A Zn atom (bonded to 4 O; 3.14 Å from the defect) at an O vacancy holding one H (charge +1; as H on metal; the missing O was bonded to 1 Ga and 3 Zn; nearest metals Ga at 1.8 Å, Zn at 1.9 Å, Zn at 2.4 Å, Zn at 3.0 Å and Zn at 3.2 Å) in amorphous GaZnO_x (Ga/Zn = 1/2) was studied in LAK on r2SCAN geometries (remark: such values missed their lab check; a learned potential made the glass), where its ⁶⁷Zn quadrupole coupling C_Q (eQV_zz/h) equals -24.6 MHz.
A Zn atom (bonded to 4 O at 1.91 to 2.06 Å) in amorphous 10:1:1 indium-gallium-zinc oxide (pristine, quenched model 3) was studied in r2SCAN with semicore states (remark: such values missed their lab check; a learned potential made the glass; the sign means little, as η is near 1), where its ⁶⁷Zn quadrupole coupling C_Q (eQV_zz/h) equals -18.6 MHz.
A Zn atom (bonded to 4 O; 3.91 Å from the defect) at an O vacancy holding one H (charge -1; as H on metal; the missing O was bonded to 1 In and 3 Zn; nearest metals Zn at 1.9 Å, Zn at 2.0 Å, Zn at 2.1 Å, In at 2.1 Å and Zn at 3.0 Å) in amorphous In-Zn oxide (In:Zn = 1:3) was studied in DFT-r2SCAN (remark: such values missed their lab check; a learned potential made the glass; it may ionize in a larger cell; metals trap two of the electrons, and in HSE06 such forms are almost never as stable as charge +1), where its ⁶⁷Zn quadrupole coupling C_Q (eQV_zz/h) equals 33.6 MHz and its quadrupolar asymmetry equals 0.86.
A Zn atom (bonded to 4 O; 2.32 Å from the defect) at interstitial H (charge +1; as a hydroxyl; nearest metals Zn at 2.3 Å, Ga at 2.4 Å, In at 2.5 Å, In at 2.8 Å and Zn at 3.0 Å) in a-InGaZnO4 cooled at a rate of 3 × 10¹² K/s was studied in DFT-r2SCAN (remark: such values missed their lab check; a learned potential made the glass; includes a lasting rearrangement of the glass; the sign means little, as η is near 1), where its ⁶⁷Zn quadrupole coupling C_Q (eQV_zz/h) equals 24.0 MHz and its quadrupolar asymmetry equals 0.91.
A Zn atom (bonded to 4 O; 3.32 Å from the defect) at an O vacancy holding one H (charge -1; as H on metal; the missing O was bonded to 2 Ga and 1 Zn; nearest metals Ga at 1.9 Å, Zn at 1.9 Å, Ga at 2.4 Å, Zn at 3.2 Å and Ga at 3.3 Å) in amorphous GaZnO_x (Ga/Zn = 1/1) was studied in LAK on r2SCAN geometries (remark: such values missed their lab check; a learned potential made the glass; metals trap two of the electrons, and in HSE06 such forms are almost never as stable as charge +1), where its ⁶⁷Zn quadrupole coupling C_Q (eQV_zz/h) equals -26.4 MHz.
A Zn atom (bonded to 4 O at 1.91 to 2.05 Å) (the lower in coupling of 2 such) in amorphous GaZnO_x (Ga/Zn = 1/5) (pristine, quenched model 2) was studied in HSE06 on r2SCAN geometries (remark: such values missed their lab check; a learned potential made the glass), where its ⁶⁷Zn quadrupole coupling C_Q (eQV_zz/h) equals -19.3 MHz.
A Zn atom (bonded to 4 O; 2.07 Å from the defect) at an O vacancy (charge +2; the missing O was bonded to 2 In, 1 Ga and 1 Zn; nearest metals Zn at 2.1 Å, In at 2.5 Å, In at 2.5 Å, Ga at 2.7 Å and In at 3.5 Å) in amorphous 3:1:1 indium-gallium-zinc oxide was studied in LAK on r2SCAN geometries (remark: such values missed their lab check; a learned potential made the glass; includes a lasting rearrangement of the glass; the sign means little, as η is near 1), where its ⁶⁷Zn quadrupole coupling C_Q (eQV_zz/h) equals -26.4 MHz.
Within LAK on r2SCAN geometries, a Zn atom (bonded to 4 O; 3.75 Å from the defect) at an O vacancy holding one H (charge +1; as H on metal; the missing O was bonded to 3 In and 1 Zn; nearest metals Zn at 2.0 Å, In at 2.2 Å, In at 2.2 Å, In at 2.7 Å and Zn at 3.3 Å) in amorphous InZnO_x (In/Zn = 1/1) (remark: such values missed their lab check; a learned potential made the glass) is found to have a ⁶⁷Zn quadrupole coupling C_Q (eQV_zz/h) of 21.3 MHz.
Within r2SCAN with semicore states, a Zn atom (bonded to 4 O at 1.94 to 2.08 Å) (the lower in coupling of 2 such) in amorphous 2:1:2 indium-gallium-zinc oxide (pristine, quenched model 1) (remark: such values missed their lab check; a learned potential made the glass) is found to have a ⁶⁷Zn quadrupole coupling C_Q (eQV_zz/h) of 17.6 MHz.
A Zn atom (bonded to 3 O and 1 H; to 4 O without the defect; 2.20 Å from the defect) at an O vacancy holding two H (charge 0; as two H on metals; the missing O was bonded to 2 In and 2 Zn; nearest metals Zn at 2.0 Å, In at 2.1 Å, In at 2.2 Å, Zn at 2.5 Å and Zn at 3.4 Å) in amorphous 2:1:1 indium-gallium-zinc oxide was studied in LAK on r2SCAN geometries (remark: such values missed their lab check; a learned potential made the glass), where its ⁶⁷Zn quadrupole coupling C_Q (eQV_zz/h) equals 54.5 MHz.
Within HSE06 on r2SCAN geometries, a Zn atom (bonded to 4 O; 3.60 Å from the defect) at interstitial H (charge -1; as a hydroxyl; nearest metals Zn at 2.3 Å, Zn at 2.4 Å, Ga at 2.5 Å, In at 2.7 Å and In at 3.0 Å) in amorphous In-Ga-Zn oxide (In:Ga:Zn = 1:2:1) (remark: such values missed their lab check; a learned potential made the glass; metals trap two of the electrons, and in HSE06 such forms are almost never as stable as charge +1) is found to have a ⁶⁷Zn quadrupole coupling C_Q (eQV_zz/h) of 23.0 MHz.
Within LAK on r2SCAN geometries, a Zn atom (bonded to 4 O; 3.88 Å from the defect) at interstitial H (charge -1; as H on metal; nearest metals Ga at 1.6 Å, Zn at 1.9 Å, Zn at 2.6 Å, Ga at 2.7 Å and Ga at 3.1 Å) in amorphous 1:3:6 indium-gallium-zinc oxide (remark: such values missed their lab check; a learned potential made the glass; usually not the lowest form at this charge) is found to have a ⁶⁷Zn quadrupole coupling C_Q (eQV_zz/h) of 20.5 MHz.
Within HSE06 on r2SCAN geometries, a Zn atom (bonded to 4 O; 3.21 Å from the defect) at an O vacancy holding two H (charge +2; as one H on metal and a hydroxyl; the missing O was bonded to 2 In and 1 Ga; nearest metals Ga at 1.7 Å, In at 2.1 Å, Zn at 3.2 Å, In at 3.3 Å and Zn at 3.4 Å) in amorphous In-Ga-Zn oxide (In:Ga:Zn = 5:1:6) (remark: such values missed their lab check; a learned potential made the glass) is found to have a ⁶⁷Zn quadrupole coupling C_Q (eQV_zz/h) of -20.9 MHz.
A Zn atom (bonded to 4 O at 1.88 to 2.00 Å) in amorphous 1:1:2 indium-gallium-zinc oxide (pristine, quenched model 3) was studied in DFT-r2SCAN (remark: such values missed their lab check; a learned potential made the glass), where its ⁶⁷Zn quadrupole coupling C_Q (eQV_zz/h) equals -20.5 MHz and its quadrupolar asymmetry equals 0.55.
Within HSE06 on r2SCAN geometries, a Zn atom (bonded to 4 O; 3.02 Å from the defect) at interstitial H (charge -1; as H on metal; nearest metals In at 1.8 Å, Zn at 1.8 Å, Ga at 2.8 Å, In at 2.9 Å and Zn at 3.0 Å) in amorphous 4:2:3 indium-gallium-zinc oxide (remark: such values missed their lab check; a learned potential made the glass; usually not the lowest form at this charge) is found to have a ⁶⁷Zn quadrupole coupling C_Q (eQV_zz/h) of 33.3 MHz.
Within LAK on r2SCAN geometries, a Zn atom (bonded to 4 O at 1.90 to 2.08 Å) (the higher in coupling of 2 such) in amorphous 2:1:3 indium-gallium-zinc oxide (pristine, quenched model 1) (remark: such values missed their lab check; a learned potential made the glass) is found to have a ⁶⁷Zn quadrupole coupling C_Q (eQV_zz/h) of 21.7 MHz.
A Zn atom (bonded to 4 O; 3.96 Å from the defect) at interstitial H (charge -1; as H on metal; nearest metals In at 1.8 Å, Ga at 2.2 Å, Zn at 2.3 Å, In at 3.1 Å and In at 3.3 Å) in amorphous In-Ga-Zn oxide (In:Ga:Zn = 3:1:2) was studied in DFT-r2SCAN (remark: such values missed their lab check; a learned potential made the glass; usually not the lowest form at this charge), where its ⁶⁷Zn quadrupole coupling C_Q (eQV_zz/h) equals 22.4 MHz and its quadrupolar asymmetry equals 0.48.
A Zn atom (bonded to 4 O at 1.91 to 2.06 Å) in amorphous In-Ga-Zn oxide (In:Ga:Zn = 5:1:3) (defect-free, quenched sample 4) was studied in DFT-r2SCAN (remark: such values missed their lab check; a learned potential made the glass; the sign means little, as η is near 1), where its ⁶⁷Zn quadrupole coupling C_Q (eQV_zz/h) equals 17.5 MHz and its quadrupolar asymmetry equals 0.90.
A Zn atom (bonded to 3 O; to 4 O without the defect; 2.56 Å from the defect) at an O vacancy holding one H (charge +1; as H on metal; the missing O was bonded to 1 Ga and 3 Zn; nearest metals Ga at 1.7 Å, Zn at 1.9 Å, Zn at 2.5 Å, Zn at 2.6 Å and Zn at 3.2 Å) in amorphous 1:1:4 indium-gallium-zinc oxide was studied in DFT-r2SCAN (remark: such values missed their lab check; a learned potential made the glass; includes a lasting rearrangement of the glass), where its ⁶⁷Zn quadrupole coupling C_Q (eQV_zz/h) equals 57.0 MHz and its quadrupolar asymmetry equals 0.68.
Within LAK on r2SCAN geometries, a Zn atom (bonded to 5 O; 2.30 Å from the defect) at interstitial H (charge -1; as a hydroxyl; nearest metals Zn at 2.3 Å, Zn at 2.4 Å, Ga at 2.7 Å, Zn at 2.7 Å and Ga at 2.7 Å) in amorphous 2:2:1 indium-gallium-zinc oxide (remark: such values missed their lab check; a learned potential made the glass; the structure isn't a minimum in HSE06; metals trap two of the electrons, and in HSE06 such forms are almost never as stable as charge +1) is found to have a ⁶⁷Zn quadrupole coupling C_Q (eQV_zz/h) of -33.7 MHz.
A Zn atom (bonded to 4 O at 1.91 to 2.01 Å) (the lower in coupling of 2 such) in amorphous InZnO_x (In/Zn = 1/5) (pristine, quenched model 2) was studied in DFT-r2SCAN (remark: such values missed their lab check; a learned potential made the glass), where its ⁶⁷Zn quadrupole coupling C_Q (eQV_zz/h) equals -19.8 MHz and its quadrupolar asymmetry equals 0.64.
Within LAK on r2SCAN geometries, a Zn atom (bonded to 4 O; 3.57 Å from the defect) at an O vacancy (charge +2; the missing O was bonded to 3 Ga; nearest metals Ga at 2.3 Å, Ga at 2.3 Å, Ga at 2.6 Å, Ga at 2.8 Å and Ga at 3.5 Å) in amorphous GaZnO_x (Ga/Zn = 5/1) (remark: such values missed their lab check; a learned potential made the glass) is found to have a ⁶⁷Zn quadrupole coupling C_Q (eQV_zz/h) of -30.5 MHz.
A Zn atom (bonded to 5 O at 1.92 to 2.24 Å) in amorphous 1:3:2 indium-gallium-zinc oxide (pristine, quenched model 3) was studied in HSE06 on r2SCAN geometries (remark: such values missed their lab check; a learned potential made the glass), where its ⁶⁷Zn quadrupole coupling C_Q (eQV_zz/h) equals 9.6 MHz.